Calculated properties

According to PBEsol (partly with r2SCAN force constants) + T-matrix and Boltzmann transport, a gallium atom occupying a silicon lattice site in β-Si₃N₄ (defects of charge -1 at 1×10²⁰ cm⁻³, no scattering by free electrons or holes, mean over crystal directions) (remark: the same calculation in r2SCAN missed its lab check on dopants that give free carriers; the defect's scattering is probably a little low; this method makes the pure crystal's conductivity far too high) has an increase in thermal resistivity at 300 K of 6.7 m K/kW.